DFT results

Sn₂GeSeTe₂ in P3m1, no. 156, -3% biaxial strain in the (0001) plane by r²SCAN => total energy per atom referenced to zero strain 12.54 meV atom⁻¹, avg. in-plane stress (+ = tension) -2.202 GPa
La₃Cu₄Sn₄ in I4̄3m, no. 217 by GGA-PBEsol => cell volume per atom 22.6 A^3/atom
Ca5PdAg4 in P4/mmm by HSE (remark: doubtful: it includes the strain energy of another functional's geometry) => E_f -0.36 eV per atom
Ag₃TaSSe₃ in R3m, no. 160, +1% biaxial strain in the (11-20) plane by HSE => calculated smallest direct gap 3.058 eV, hole effective mass mh* harmonically averaged over directions 0.708 m0, total energy per atom referenced to zero strain 0.615 meV atom⁻¹, avg. in-plane stress (+ = tension) 0.345 GPa
ZrIn₂Ga in I4/mmm, no. 139 by PET-OMat-S (machine-learned potential) => second-order elastic constant C44 59.49 GPa, νH 0.227, vL (polycrystal) 4.558 km s⁻¹, S-wave velocity of the polycrystalline material 2.708 km s⁻¹, θD^el 323.9 K
TiMoS₄ in P6̄m2, no. 187 by GFN1-xTB (tight binding) (remark: doubtful: it relaxed to a cell whose proportions differ from the given one's by over 8%) => cell volume per atom 17.6 A^3/atom
double perovskite barium zinc tungstate by MACE-MPA-0 (machine-learned potential) => lowest Γ-point phonon frequency excluding acoustic modes (imaginary reported as negative) 92.38 cm⁻¹
Fe₅Co₂Ni₅ in C2/m, no. 12 by HSE => magnetic moment per atom 1.88 μB/atom
Hf5Se4 in I4/m by r²SCAN => cell volume per atom 21.2 A^3/atom
NaAg₂AlCl₆ in R3, no. 146, +1.6% biaxial strain in the (10-10) plane by r²SCAN => hole effective mass mh* harmonically averaged over directions 4.212 m0, total energy per atom referenced to zero strain 1.189 meV atom⁻¹, avg. in-plane stress (+ = tension) 0.653 GPa
SiSn in P63mc, +1% biaxial strain in the (0001) plane by WC => lowest Γ-point phonon frequency excluding acoustic modes (imaginary reported as negative) 45.27 cm⁻¹
ordered Hg₀.₂₅Cd₀.₇₅S₀.₈₇₅Se₀.₁₂₅ in P3m1, no. 156 by GGA-PBEsol => E_f -0.50 eV per atom
PtCuGaCd in F4̄3m, no. 216 by MACE-MPA-0 (machine-learned potential) => E_f -0.20 eV per atom
La₇O₅F₁₁ in C2, no. 5 by r²SCAN => electron effective mass m* 1.74 m0
Na3RbK2Bi2 in P3m1 by r²SCAN => calculated energy gap 0.19 eV
ordered Ga₀.₅Al₀.₅N in Cm, no. 8, +0.75% biaxial strain in the (100) plane by GLLB-SC => electron effective mass m* 0.26 m0